Calculated properties

Within HSE06, tetragonal ordered CuIn₀.₅Ga₀.₅S₂ in I4̄ is found to have a theoretical band gap of 1.71 eV. Within DD-r2SCANH, orthorhombic CaHfO₃ in Cmcm is found to have a theoretical band gap of 5.82 eV. Within DSH, monoclinic ordered Cs₁.₅Rb₀.₅CuP in Pm is found to have a theoretical band gap of 2.06 eV. Within HSE06, tetragonal BaScSiF in P4/nmm (-1.5% (100) biaxial strain) (remark: doubtful: the k-points may have missed a band edge, or a crossing of bands) is found to have a theoretical band gap of 1.42 eV.